crystal, system, functional, remark, result
gas-phase reaction ZnCl(StBu) → ZnCl + StBu, -, ωB97M(2)//PBE0-D3(BJ), not checked against measurements, bond strength as the dissociation enthalpy at T = 298 K 334.2 kJ/mol
dissociative electron capture by gaseous IrO4 to give IrO3⁻ and atomic oxygen, -, r2SCAN-D4//ωB97X-D3(BJ), not checked against measurements, minimum energy thermochemically required for the reaction at 0 K -0.05 eV
"N adatom on Si-terminated CoSi2(100) (fluorite structure), one per surface cell", surface area per cell: 113 Å², r2SCAN meta-GGA, the bare face reconstructs in this cell, mean Si–N bond distance across the interface between added atoms and substrate 1.80 angstrom
gaseous SiF3(NEtMe), name: (ethylmethylamino)trifluorosilane, r2SCAN-D4//ωB97X-D3(BJ), not checked against measurements, VIE 9.09 eV; adiabatic ionization energy 8.51 eV